DFT results

monoclinic Cu$_2$SiS$_3$ (space group Cc), under +3.6% shear between [100] and [010] by DFT-HSE06 => effective mass of electrons 0.28 m_e
UFeS3 (space group Cmcm, #63) by DFT-r2SCAN (remark: doubtful: it relaxed to a cell whose proportions differ from the given one's by over 8%) => mean atomic volume 19.2 Å³/atom
SnCd$_4$STe$_2$Se$_2$ (space group C2/m) by DFT-PBEsol => heat of formation -0.38 eV atom⁻¹
Pd$_2$BaS$_4$ (space group P2$_1$/m) by DFT-PBEsol => heat of formation -0.92 eV atom⁻¹
Ga$_2$AuRh$_2$MnTi$_2$ (space group P-4m2) by mBEEF => mean atomic volume 14.1 Å³/atom
Fe$_2$Ni$_3$Co$_5$ (space group Amm2) by DFT-PBEsol => total magnetic moment per atom 1.47 μB/atom
ZrSiC$_2$ (space group P6$_3$mc) by SCAN => effective mass of electrons 0.25 m_e
K$_2$CsAsO$_4$ (space group I-42m), -0.5% uniaxial deformation along [110] by DFT-HSE06 => unit-cell edge length a 6.400 angstrom, lattice parameter c 8.054 angstrom, crystal density 3.523 g/cm³, average distance from each atom to its closest neighbor 2.131 angstrom, shortest Cs–neighbor distance in the first coordination shell 3.252 angstrom, largest Cs–ligand distance in the first coordination shell 3.376 angstrom
Mn2S3 (space group R-3c), -1% biaxial strain in the (0001) plane by DFT-HSE06 => total magnetic moment per atom 0.00 μB/atom
MoV$_2$Si$_5$C$_8$ (space group R3m) by DFT-PBEsol => mean atomic volume 10.9 Å³/atom
Y$_4$S$_3$O$_4$ (space group Amm2) by DFT-PBEsol => mean atomic volume 16.4 Å³/atom
Pb2MgSbP (space group Cmc21) by DFT-PBEsol (remark: doubtful: the gap is so narrow that the bands may be inverted) => directionally averaged hole effective mass (harmonic mean) 0.141 m_e
MnScLi$_2$Se$_4$ (space group P2/m) by PBEsol+DMFT => calculated band-gap energy 0.00 eV
PdCsO$_6$Cl (space group P312) by SevenNet-l3i5 (machine-learned potential) => heat of formation -0.05 eV atom⁻¹
PbSnMo$_6$ (space group Pm-3), (001) plane strained biaxially by +0.75% by PET-OMAD-S (machine-learned potential) => total energy per atom referenced to zero strain 2.616 meV/atom, mean in-plane normal stress in the tension-positive convention 3.352 GPa
Hg$_2$PbS$_3$ (space group Cc) by DFT-r2SCAN => effective mass of electrons 0.32 m_e
Rb3CrH6 (space group Fm-3m) by MACE-MPA-0 (machine-learned potential) => mean atomic volume 17.8 Å³/atom
InSnSb (space group I4mm), on the lattice of InSnBi by DFT-HSE06 => calculated band-gap energy 0.00 eV
SbS2 (space group C2/m) by HSE06+D3 => effective mass of electrons 0.34 m_e
GaSn$_4$S$_8$ (space group F-43m) by DFT-PBEsol => mean atomic volume 23.1 Å³/atom
W$_3$Se$_2$Te$_4$ (space group P-6m2) by r²SCAN+rVV10 => mean atomic volume 24.8 Å³/atom
ZnNbNO (space group P4/nmm) by DFT (LDA) => heat of formation -1.02 eV atom⁻¹
Rh$_5$Ge (space group C2/m), (001) plane strained biaxially by -3% by DFT-r2SCAN => unit-cell edge length a 4.527 angstrom, b 7.878 angstrom, lattice parameter c 4.718 angstrom, crystal density 12.22 g/cm³, average distance from each atom to its closest neighbor 2.609 angstrom, shortest Ge–neighbor distance in the first coordination shell 2.614 angstrom
MgC2 (space group P42/mnm), +0.8% biaxial strain in the (001) plane by DD-RSH-CAM => calculated band-gap energy 4.78 eV